Computed values

Q: What does PBEsol give for the (0001) β-silicon nitride surface (No. 176) (5.9 Å film) (remark: doubtful: it includes the strain energy of another functional's geometry)?
A: The γ_surf is 2.8 J m-2.
Measurements on Si3N4 (phase not stated) find a mean surface energy of 1.8 J/m² (clean powder surface).

Q: What does PBEsol give for the (11-20) AlBaHSi surface (No. 156) (8.6 Å film)?
A: The γ_surf is 0.9 J m-2.

Task: estimate the PET-OMAD-S (machine-learned potential) result for the (010) surface of ZrTiSi2 (Pmc21) (10.3 Å film).
Answer: γ_surf 2.3 J m-2

Task: estimate the MACE-MPA-0 (machine-learned potential) result for the (001) face-centered cubic zirconium surface (8.9 Å film).
Answer: γ_surf 1.4 J m-2
Experimentally, Zr (α (hcp), P63/mmc) has a mean surface energy of 1.9 J/m².

Task: estimate the PET-MAD-S 1.6 (machine-learned potential) result for the (11-20) zinc metagermanate ilmenite surface (7.5 Å film).
Answer: γ_surf 1.3 J m-2

Task: estimate the PET-MAD-S 1.6 (machine-learned potential) result for the (010) ordered W0.75Mo0.25Si2 surface (No. 71) (7.8 Å film).
Answer: γ_surf 2.1 J m-2

Task: estimate the PBEsol+D3(BJ) result for the (10-10) Ca2F6Pb surface (No. 164) (6.8 Å film) (remark: doubtful: it includes the strain energy of another functional's geometry).
Answer: γ_surf 0.9 J m-2

Task: estimate the SevenNet-l3i5 (machine-learned potential) result for the (10-10) hcp lutetium surface (9.1 Å film).
Answer: γ_surf 0.7 J m-2

Q: What does r2SCAN give for the (11-20) N2NbTi surface (No. 156) (6.4 Å film) (remark: doubtful: it includes the strain energy of another functional's geometry)?
A: The γ_surf is 1.4 J m-2.

Q: What does LDA give for the (0001) A-type gadolinium oxide surface (17.3 Å film)?
A: The γ_surf is 1.0 J m-2.

Task: estimate the SevenNet-0 (machine-learned potential) result for the (100) N2VW surface (No. 44) (4.2 Å film).
Answer: γ_surf 2.0 J m-2

Q: What does r2SCAN give for the (100) surface of Pb2SSe (P4/nmm) (6.4 Å film)?
A: The γ_surf is 0.5 J m-2.

Q: What does PET-OMAD-S (machine-learned potential) give for the (0001) Mo2Nb surface (No. 164) (14.0 Å film)?
A: The γ_surf is 3.2 J m-2.

Q: What does EAM (force field) give for the (11-20) AgAu surface (No. 187) (10.2 Å film)?
A: The γ_surf is 1.1 J m-2.

Task: estimate the PBEsol result for the (010) BaCsI3 surface (No. 62) (7.9 Å film).
Answer: γ_surf 0.2 J m-2

Task: estimate the Vashishta (force field) result for the (100) α-cristobalite silica surface (No. 92) (10.2 Å film).
Answer: γ_surf 0.3 J m-2
In the lab, SiO2 (phase not stated) shows a mean surface energy of 0.287 J/m² (surface free energy in vacuo).

Task: estimate the PET-MAD-S 1.6 (machine-learned potential) result for the (100) TiW2 surface (No. 69) (6.3 Å film).
Answer: γ_surf 3.4 J m-2

Q: What does PET-MAD-S 1.6+D3(BJ) (machine-learned potential) give for the (11-20) ordered In0.25Ga0.5Al0.25Sb surface (No. 156) (11.0 Å film)?
A: The γ_surf is 0.6 J m-2.

Q: What does r2SCAN give for the (100) GePdPtSi surface (No. 31) (7.1 Å film) (remark: doubtful: it includes the strain energy of another functional's geometry)?
A: The γ_surf is 1.4 J m-2.

Task: estimate the PBEsol result for the (110) surface of rock-salt PbTe (Fm-3m) (11.4 Å film).
Answer: γ_surf 0.4 J m-2

Q: What does PBEsol give for the (10-10) surface of FePd (P63/mmc) (4.6 Å film)?
A: The γ_surf is 1.7 J m-2.

Q: What does PBEsol give for the (10-10) NbP3Ta2 surface (No. 189) (4.9 Å film)?
A: The γ_surf is 2.7 J m-2.

Task: estimate the LDA result for the (101) KNi2Se2 surface (No. 139) (11.1 Å film) (remark: doubtful: it includes the strain energy of another functional's geometry).
Answer: γ_surf 0.6 J m-2

Q: What does PBE give for the (100) Ni3Pd2 surface (No. 12) (7.4 Å film)?
A: The γ_surf is 1.8 J m-2.

Task: estimate the r2SCAN result for the (100) PSnSr surface (No. 129) (8.6 Å film) (remark: doubtful: it includes the strain energy of another functional's geometry).
Answer: γ_surf 0.8 J m-2

Task: estimate the MACE-MPA-0 (machine-learned potential) result for the (101) tetragonal tungsten disilicide surface (No. 139) (12.0 Å film).
Answer: γ_surf 2.2 J m-2

Task: estimate the r2SCAN result for the (001) surface of bcc Fe (Im-3m) (14.2 Å film) (remark: doubtful: it includes the strain energy of another functional's geometry).
Answer: γ_surf 2.3 J m-2
Experiment gives Fe (bcc, Im-3m) a mean surface energy of 2.1 J/m².

Q: What does MACE-MPA-0 (machine-learned potential) give for the (11-20) ordered In0.4Ga0.2Al0.4As surface (No. 160) (4.1 Å film)?
A: The γ_surf is 0.5 J m-2.

Task: estimate the r2SCAN result for the (100) surface of LiLaTiO4 (P4/nmm) (9.4 Å film).
Answer: γ_surf 1.0 J m-2

Q: What does MACE-MPA-0 (machine-learned potential) give for the (11-20) AsSbSrZn2 surface (No. 156) (4.3 Å film)?
A: The γ_surf is 0.5 J m-2.

Q: What does PBE give for the (111) L12 Fe3Pt surface (8.5 Å film) (remark: doubtful: it includes the strain energy of another functional's geometry)?
A: The γ_surf is 2.2 J m-2.

Task: estimate the PET-OMat-S (machine-learned potential) result for the (100) IrNiSi2 surface (No. 31) (7.0 Å film).
Answer: γ_surf 1.9 J m-2